Computed values

AgBiO2 (silver bismuth oxide) (space group C2/m) was studied in r²SCAN + SOC, where its spin splitting of the valence band equals 0.00 meV, its linear-in-k valence-band spin-splitting parameter equals 0.00 eV Å, its conduction-band spin splitting equals 0.00 meV and its coefficient α of the linear-in-k spin splitting in the conduction band equals 0.00 eV Å.